Calculated properties

* C10H7I2NO3S (P-1): rVV10 ΔHf -0.3 eV atom⁻¹
* CaTiH₄ (R3̄m, #166): RPA@r²SCAN (remark: doubtful: it includes the strain energy of another functional's geometry) ΔHf -0.4 eV atom⁻¹
* GaAl₄N₂As₃ (I4̄m2, #119): WC (remark: doubtful: it includes the strain energy of another functional's geometry) ΔHf -0.5 eV atom⁻¹
* Zr3IrCoNiAl3 (P-6): LAK (remark: doubtful: it includes the strain energy of another functional's geometry) ΔHf -0.7 eV atom⁻¹
* Co2NiCu3Sn2 (Pm): SevenNet-0 (machine-learned potential) ΔHf 0.0 eV atom⁻¹
* Eu₂NiCuAs₂ (P6̄m2, #187): MACE-MPA-0 (machine-learned potential) ΔHf -0.9 eV atom⁻¹
* In3Ga2P2Sb3 (C2): r2SCAN meta-GGA ΔHf -0.3 eV atom⁻¹
* U₂Mn (P6/mmm, #191): MS1 (remark: doubtful) ΔHf 0.0 eV atom⁻¹
* Ti₅AlC₂ (P6̄m2, #187): PET-OMAD-S (machine-learned potential) ΔHf -0.6 eV atom⁻¹
* W8Pt (I4/mmm): optB86b-vdW (remark: doubtful: it includes the strain energy of another functional's geometry) ΔHf 0.1 eV atom⁻¹
* C₆H₆Cl₂N₂O (P1̄, #2): r²SCAN+D3(BJ)-ATM ΔHf -0.2 eV atom⁻¹
* LiCuAl₂Se₂S₂ (C2, #5): DFT (PBEsol) ΔHf -0.9 eV atom⁻¹
* Ba4Zr3Se10 (I4/mmm): r2SCAN meta-GGA ΔHf -2.0 eV atom⁻¹
* Li2MoF6 (P312): DFT-LDA (remark: doubtful: it includes the strain energy of another functional's geometry) ΔHf -2.8 eV atom⁻¹
* LuGaCl₆ (C2, #5): DFT (PBEsol) (remark: doubtful: it includes the strain energy of another functional's geometry) ΔHf -1.8 eV atom⁻¹
* CdZn₄SeTe₄ (Imm2, #44): r²SCAN+rVV10 ΔHf -0.6 eV atom⁻¹